HfNiRhSn (F-43m, #216), neutral Rh on the Hf site (RhHf), 32-atom cell, from the pure elements by MACE-MPA-0 (machine-learned potential) → formation energy E_f 1.6 eV